First-principles data

- vanadium pentoxide (C2/m), element: Li: r²SCAN+rVV10 mean binding energy of lithium atoms occupying interstitial voids 3.82 eV atom⁻¹, mean lithium intercalation potential 3.82 V, volumetric swelling on lithium uptake -1.3 %, inserted Li per f.u. 0.5, ΔE vs. competing phases (Li-filled host) 25 meV per atom
- Ca2MoO4 (C2/m), element: Li: r²SCAN+U mean binding energy of lithium atoms occupying interstitial voids 1.70 eV atom⁻¹, mean lithium intercalation potential 1.70 V, volumetric swelling on lithium uptake -3.2 %, inserted Li per f.u. 1, ΔE vs. competing phases (Li-filled host) 31 meV per atom